Simulation summary

1. Cd4HgS4Te (No. 8), P_{S} (site 3 of 4), 1 out of 12: DFT-r2SCAN theoretical widest gap in the density of states around E_F 0.580 eV, theoretical E_gap (HOMO-LUMO) 0.000 eV
2. KAgF5 (No. 12): DFT-PBEsol bulk modulus 18 GPa
3. LaPdSb2 (No. 129), (100) surface, slab thickness = 8.9 Å: DFT-PBEsol theoretical E_gap 0.0 eV
4. La2PdGa (P4/mmm): DFT-r2SCAN formation enthalpy -0.7 eV/atom
5. Al2VO5 (No. 63), (001) surface, slab thickness = 4.8 Å: r2SCAN+D3(BJ)-ATM E_vac − E_VBM 4.1 eV
6. InSbO3 (No. 160): DFT (LDA) m_h* (harmonic average over directions) 1.884 m_e
7. SnGeO4 (No. 65): r2SCAN+D3(BJ) theoretical widest gap in the density of states around E_F 1.788 eV, theoretical E_gap (HOMO-LUMO) 1.788 eV
8. AsP3 (No. 146), As_{P}⁰, supercell size: 36 atoms, chemical potential limit: As-rich: SCAN+rVV10 (remark: doubtful: it includes the strain energy of another functional's geometry) formation energy 0.1 eV
9. Zr2AuZn (No. 139), Zr_{i}⁰, relative to the pure elements, supercell of 32 atoms: DFT-r2SCAN formation energy 2.4 eV
10. Zr2Sn3S10 (P-3m1), Al substituting for Sn (site 2 of 2), 1 in 9: AK13 theoretical widest gap in the density of states around E_F 1.169 eV, theoretical E_gap (HOMO-LUMO) 0.000 eV
11. Ca5Ag2Al (No. 69), Si_{Al}, 1 out of 4: DFT-r2SCAN mean density of states in a window of roughly ±0.4 eV centred on E_F 0.630 states/eV per atom
12. CaPd2InGa (No. 129): DFT-HSE06 mean density of states in a window of roughly ±0.2 eV centred on E_F 0.403 states/eV per atom
13. In5Ga3Te4Se4 (No. 8): rVV10 formation enthalpy -0.4 eV/atom
14. ZrSSe (No. 31), two-dimensional crystal, 5 layers thick: r2SCAN+D3(BJ)-ATM (remark: doubtful) electron affinity 5.2 eV
15. Ti2Rh6B (No. 225), Vac_{Ti}⁰, 36-atom simulation cell: PBEsol+DMFT largest paramagnetic-state d-shell local moment at long times 0.087 μB, largest equal-time local magnetic moment of any d shell 1.554 μB
16. In6AlGa3P4As6 (No. 6): MGGAC m_h* (harmonic average over directions) 0.236 m_e
17. Al4Se3STe2 (No. 8): DFT-HSE06 m_h* (harmonic average over directions) 1.558 m_e, mixing enthalpy with respect to I41md Al2Se2Te and I41md Al2S2Te 1.001 meV/atom
18. MgZrAl (No. 189), (10-10) surface, slab thickness = 6.8 Å: DFT-r2SCAN mean nearest-neighbour (NN) spacing 2.837 Å, vertical distance between the film's topmost and bottommost nuclei 5.059 Å, shortest interatomic distance 2.776 Å
19. MgCd3S3Se (No. 1), Bi_{Cd} (next to 3 S and 1 Se), 1 out of 12: r2SCAN+rVV10 M_tot per cell 1 μB, maximum local spin moment 0.299 μB
20. scheelite lutetium orthovanadate, (101) surface, slab thickness = 9.0 Å: DFT-r2SCAN electron affinity 3.1 eV
21. Au5Zn2Al2 (No. 12), (001) surface, slab thickness = 20.7 Å: r2SCAN+SOC mean density of states in a window of roughly ±0.2 eV centred on E_F 0.247 states/eV per atom
22. Pd7SiAl8 (No. 227), pair in the far arrangement: r2SCAN+SOC mean density of states in a window of roughly ±0.4 eV centred on E_F 0.255 states/eV per atom
23. Pt4Ni2GeSi2 (No. 6), Sb_{Si} (site 2 of 2), 1 out of 8: DFT-HSE06 mean density of states in a window of roughly ±0.4 eV centred on E_F 0.148 states/eV per atom
24. Pd2Ge (No. 157), Pb_{Ge} (site 1 of 2), 1 out of 9: DFT (LDA) mean density of states in a window of roughly ±0.4 eV centred on E_F 0.249 states/eV per atom
25. Ba3BiO (No. 166), Sb_{Bi}, 1 out of 7: r2SCAN+D4 mean density of states in a window of roughly ±0.4 eV centred on E_F 0.510 states/eV per atom
26. LaPd4Sn2 (No. 136), (100) surface, slab thickness = 4.0 Å: DFT-PBEsol mean nearest-neighbour (NN) spacing 2.686 Å, vertical distance between the film's topmost and bottommost nuclei 3.439 Å, shortest interatomic distance 2.559 Å
27. In7GaP6As2 (No. 6): r2SCAN+D4 theoretical widest gap in the density of states around E_F 0.837 eV, theoretical E_gap (HOMO-LUMO) 0.837 eV
28. Ag2GeSSe2 (No. 36), (100) surface, slab thickness = 12.1 Å: vdW-DF3-opt2 E_vac − E_VBM 5.6 eV
29. Pd5Sn (No. 67), (110) surface, slab thickness = 4.5 Å: DFT-PBEsol theoretical E_gap 0.0 eV
30. Co2Pt3Cu (No. 123): AM05 net spin moment 0.8 μ_B/atom
31. cubic perovskite strontium ferrate(IV) (No. 221), S_{O}, 1 out of 24: DFT-r2SCAN mean density of states in a window of roughly ±0.4 eV centred on E_F 0.187 states/eV per atom, spin polarization around the Fermi energy 10.28 %, M_tot per cell 31.55 μB, maximum local spin moment 3.330 μB
32. Y3Ru2Ni (No. 123), (101) surface, slab thickness = 9.6 Å: DFT-HSE06 (remark: doubtful: it includes the strain energy of another functional's geometry) surface energy σ 1.8 J m-2